tetragonal La₂Ni₃IrGe₄ (P-4m2, #115) by DFT (r2SCAN) → Curie temperature 95 K
Mg4PtAu (P4/mmm), 197Au Mössbauer spectrum by DFT (r2SCAN) → quadrupole splitting (Au) -0.31 mm/s, field gradient Vzz (Au) -2.90 ×10²¹ V/m², field gradient's asymmetry (Au) 0.00
tetragonal Ta₄FeGa (P4/mcc, #124) by r2SCAN + spin-orbit coupling → orbital moments (spins along a, Ta) 0.011 μB
BaB₂O₄(11-20) with a Sb₂TeSe₂(0001) overlayer by r2SCAN+rVV10 → interface dipole 0.66 eV
triclinic BaLa₃Ti₄O₁₂ (P1, #1) by r2SCAN+U → nearest neighbours (Ti–O) 1.95 Å, nearest neighbours (La–O) 2.44 Å, nearest neighbours (Ba–O) 2.63 Å
orthorhombic YFeAl (Imma, #74) by r2SCAN + spin-orbit coupling → orbital moments (spins along [0 1 −0.45], Y) -0.006 μB, orbital moments (spins along [0 1 −0.45], Fe) 0.061 μB, orbital moments (spins along [0 1 −0.45], Al) -0.004 μB, orbital moments (spins along [0 0.86 1], Y) -0.001 μB, orbital moments (spins along [0 0.86 1], Fe) 0.056 μB, orbital moments (spins along [0 0.86 1], Al) 0.000 μB
TaV6Mo2 (C2/m) by DFT (r2SCAN) → elastic constant (C15) 31.0 GPa, elastic constant (C25) 9.8 GPa
tetragonal NbMnNi₂ (P4/mmm, #123) by r2SCAN + spin-orbit coupling → magnetic anisotropy constant -0.38 MJ/m³, magnetic anisotropy energy -0.12 meV per magnetic atom
tetragonal FeIr₃Al₄ (P4/mmm, #123) by DFT (r2SCAN) → least unscreened plasma energy over polarisations 4.09 eV, lowest plasmon 23.49 eV, width of hyperbolic range 0.00 eV
zinc-blende InSb (F-43m) by revTPSS → lattice constant a 6.541 Å [measured: a = 6.479 Å (cubic)]
SbI₃(0001)/GeSb₂Te₄(0001) by r2SCAN+rVV10 with HSE06 band edges (remark: this method missed its lab check) → conduction offset (film less substrate) 0.36 eV
tetragonal Co₂Zn (I4/mmm, #139) by r2SCAN + spin-orbit coupling → magnetic anisotropy constant 0.16 MJ/m³, magnetic anisotropy energy 0.017 meV per magnetic atom, magnetic anisotropy field 0.37 T, magnetic hardness parameter 0.41, bound on the energy product 213 kJ/m³
tetragonal BaPt₄Zn₉ (I4/mcm, #140) by DFT (r2SCAN) → field gradient Vzz (Pt) -8.49 ×10²¹ V/m², field gradient's asymmetry (Pt) 0.77
rhombohedral SrPtAuIn (R3m, #160) by DFT (r2SCAN) → field gradient Vzz (Au) 25.6 ×10²¹ V/m², field gradient's asymmetry (Au) 0.00, quadrupole coupling size (Au) 338 MHz, highest NQR line (Au) 169 MHz
orthorhombic SrAuSn₂ (Cmcm, #63) by DFT (r2SCAN) → field gradient Vzz (Au) -6.66 ×10²¹ V/m², field gradient's asymmetry (Au) 0.04
orthorhombic FeSe₂ by GW (G₀W₀@r2SCAN) → calculated least direct gap 1.32 eV, quasiparticle weight at valence top 0.71, quasiparticle weight at conduction bottom 0.67, calculated band gap with spin-orbit coupling 0.88 eV, calculated least direct gap with spin-orbit coupling 1.34 eV [measured: band gap = 1.0 eV (orthorhombic)]